DFT (LDA) run on ZnO (wurtzite), Ca content 50% of cation sites, stress-free, one quasi-random Zn24Ca24O48 cell, single domain (remark: the same calculation in r2SCAN+rVV10 missed its lab check) finished: effective thin-film piezoelectric constant d33,f, clamped in plane, along c = 24.87 pm/V
DFT (r2SCAN) run on Ge (germanium) (Fd-3m), substitutional Ag on the Ge site at the Lomer dislocation core, Burgers vector 1/2⟨110⟩, line along ⟨110⟩, glide plane (001), core structure: 5/7 ring, one defect per 16.1 Å of line (remark: this method missed its lab check in Si; may be much too strong, as the cell's other dislocations add to the shear; the crystal between the cell's cores is strongly sheared) finished: segregation energy to the dislocation for charge state -1, sign chosen so that positive means attraction = 1.13 eV
DFT (PBEsol) run on TaAl3 (I4/mmm), D022 structure, in compression along [001], other stresses relaxed finished: true stress in compression at 12% strain = 32.7 GPa, true stress in compression at 13.2% strain = 33.3 GPa, true stress in compression at 14% strain = 33.1 GPa, true stress in compression at 15% strain = 31.9 GPa, true stress in compression at 16% strain = 30.8 GPa
HISS run on interstitial hydrogen near the SiO2-on-Si0.75Ge0.25(001) interface, Si0.75Ge0.25 strained to Si, 0.6 Å into the amorphous SiO2 from interface 1, bonded to 1 Si at charge +1, bonded to 1 Si at charge -1 (remark: one site in one model; shallow levels aren't counted; includes a wider rearrangement of the stack; its rebonding leaves an atom further out short of a bond) finished: most stable defect charge state with the Fermi energy at the valence-band maximum of Si0.75Ge0.25 = 1 e, charge state with the lowest formation energy for EF at the CBM of Si0.75Ge0.25 = 0.00 e
DFT (r2SCAN) run on amorphous mixed oxide of indium, gallium and zinc in the atomic proportions 2:1:3, In atom (bonded to 4 O; to 6 O without the defect; 2.69 Å from the defect) at an O vacancy (charge +2; the missing O was bonded to 3 In and 1 Zn; nearest metals In at 2.1 Å, In at 2.4 Å, In at 2.7 Å, Zn at 2.8 Å and Zn at 3.4 Å) (remark: such values missed their lab check, which had only other elements; a learned potential made the glass; includes a lasting rearrangement of the glass) finished: C_Q (e²qQ/h) of ¹¹⁵In = -230 MHz, EFG tensor asymmetry = 0.08
PBEsol with a finer k-mesh on r2SCAN+rVV10 geometries run on MFM capacitor at V = 0 (film: Pca21 Hf0.5Zr0.5O2 (001), both electrodes: W (110)), 8 cation planes thick, ordered alloy, bcc W strained to fit the film, abrupt single-domain model, polarization counted from cubic fluorite, with V in place of all the outermost cations and 1/2 O added for each outermost cation at its top interface (remark: not checked against measurements; an energy is sensitive to spin) finished: up-polarity energy with respect to down polarity = -0.69 J/m2
LAK ΔSCF on r2SCAN geometries run on amorphous InZnO_x (In/Zn = 1/1), Zn atom (with a share of the trapped electrons; neighbours O at 1.98, 1.98 and 2.12 Å; nearest metal Zn at 2.50 Å; 2.16 Å from the defect) at an O vacancy holding one H (charge -1; as H on metal; the missing O was bonded to 1 In and 3 Zn; nearest metals Zn at 2.2 Å, Zn at 2.2 Å, Zn at 2.2 Å, In at 2.3 Å and Zn at 2.7 Å) (remark: not checked against measurements; a learned potential made the glass; it may ionize in a larger cell; metals trap two of the electrons, and in HSE06 such forms are almost never as stable as charge +1; without the cell's charged background, about 0.2 eV higher per unit of positive charge) finished: ΔBE(Zn 2p) relative to the Zn mean in the defect-free film = 0.15 eV
binary-encounter-Bethe (BEB) theory on G0W0 levels//ωB97X-D3(BJ) run on gaseous HfCl3(hmds), name: (bis(trimethylsilyl)amido)trichlorohafnium (remark: not checked against measurements) finished: electron-impact total ionization cross section (TICS) at 70 eV = 41.9 Å², electron-impact total ionization cross section (TICS) at 100 eV = 40.2 Å², electron-impact total ionization cross section (TICS) at 200 eV = 31.1 Å², electron-impact total ionization cross section (TICS) at 500 eV = 17.9 Å², electron-impact total ionization cross section (TICS) at 1000 eV = 10.7 Å²
HSE06 on r2SCAN geometries run on amorphous mixed oxide of indium, gallium and zinc in the atomic proportions 1:3:6, O atom (bonded to 2 In and 2 Zn; 2.44 Å from the defect) at interstitial H (charge -1; as a hydroxyl; nearest metals Zn at 2.6 Å, Zn at 2.6 Å, Zn at 2.6 Å, Ga at 2.7 Å and Zn at 2.7 Å) (remark: such values missed their lab check; a learned potential made the glass; metals trap two of the electrons, and in HSE06 such forms are almost never as stable as charge +1; includes a lasting rearrangement of the glass) finished: NQCC C_Q for ¹⁷O = 3.99 MHz
rev-vdW-DF2 run on SiHCl3* scission to SiHCl2* + Cl* on Si-terminated RhSi (011) (MnP structure type, axis convention b < a < c) precovered by 10.1 F nm⁻², 1.58 nm² cell (remark: this method missed its lab check on clean surfaces' barriers; the layer has a lower arrangement that the search missed; the surface itself rearranges; counts from the reactant's rearranged layer; the top may be too high, as its layer is in a higher form than the reactant's; may include a further rebuilding of the surface; the clean surface's value is doubtful; it binds differently on the clean surface) finished: ΔΔE_TS (covered − clean, each vs. gas phase) = 1.77 eV
r2SCAN+rVV10 run on sphalerite-type GaN with Zn and Sn occupying 12.5% and 12.5% of the cation sublattice, respectively, stress-free, one quasi-random Ga36Zn6Sn6N48 cell (remark: not checked against measurements) finished: ΔE relative to wurtzite = -12.1 meV per formula unit
DFT (r2SCAN) run on m-hafnium(IV) oxide, pair made of an In-on-Hf substitution and Li in an interstitial position, charge 0 (remark: such values missed their lab check, which had only other elements) finished: defect-induced change in the 4f binding energy of one hafnium atom 3.0 Å from the center of the defect (initial-state model, relative to the perfect crystal) = -0.03 eV, Hf 4f binding energy shift from the defect-free crystal in the initial-state approximation, for one atom 3.4 Å from the defect centre (lower value of 2 site types at this distance) = -0.02 eV, initial-state Hf 4f core-level binding energy shift relative to the pristine crystal for an atom 3.4 Å from the defect center (higher value of 2 inequivalent site types at that distance) = 0.04 eV, defect-induced change in the 4f binding energy of one hafnium atom 3.7 Å from the center of the defect (initial-state model, relative to the perfect crystal) = 0.10 eV